Computed values

Formula, Space group, System, Theory, Formation energy from the elements [eV per atom], lab value
K3NiSiO5, Cmc21, -, DFT-r2SCAN, -2.0, -
Ta2N3, Cmcm, -, DFT-r2SCAN, -1.2, -
β-Li3N, P63/mmc, -, DFT-r2SCAN, -0.4, Li3N (P6/mmm): formation enthalpy = -164.56 kJ/mol (298 K)
Lu(OH)F2, Pnma, -, DFT-r2SCAN, -3.2, -
Ca2Os2Si2B, I4/mmm, -, DFT-r2SCAN, -0.4, -
BaAlF5, P21/m, -, DFT-r2SCAN, -4.0, -
Li3P7, R3c, -, DFT-r2SCAN, -0.4, -
CrVTe4, P2/m, -, DFT-r2SCAN, -0.4, -
LiMoO2, R-3m, -, r2SCAN+U, -2.1, -
SClF3, P-43m, -, r2SCAN+D4, -1.4, -
Mn3O4F, C2/c, -, r2SCAN+U, -2.1, -
Na4CuO4, I4/m, -, DFT-r2SCAN, -1.2, -
BaB2O3F2, P31m, -, DFT-r2SCAN, -3.2, -
6H-Ba4Sb2O9, -, -, DFT-r2SCAN, -2.5, -
NaBa2BrF4, P4/mmm, -, DFT-PBE, -3.2, -
V2Fe4AlSi, R-3m, no spin, DFT-r2SCAN, -0.3, -
BaPd2Cu3, P6/mmm, -, DFT-r2SCAN, -0.2, -
AlCrCl6, R3, -, r2SCAN+U, -1.6, -
CsZnScS3, Cmcm, -, r2SCAN+rVV10, -1.7, -
Cs3NbO2(O2)2, P1, -, DFT-r2SCAN, -1.9, -
Os3Sn3Si4, Im-3m, -, DFT-PBE, -0.1, -
K2SnTe5, I4/mcm, -, DFT-r2SCAN, -0.5, -
Ni8As, I4/mmm, -, DFT-PBE, -0.1, -
AuCu3-type YIn3, Pm-3m, spin polarisation off, DFT-r2SCAN, -0.5, -